First-principles data

Within RPBE//rev-vdW-DF2, the reaction Al(CH3)* + H* → Al* + CH4* on Ru(0001) is found to have an activation barrier from reactants adsorbed at infinite separation of 1.84 eV.